First-principles data

Task: estimate the HSE06 result for AgCu(SO₄)₂ [R3̄, No. 148].
Answer: calculated band gap 1.39 eV

Q: What does HSE06 give for K₃Cr(AsO₄)₂ [P3̄m1, No. 164]?
A: The calculated band gap is 4.27 eV.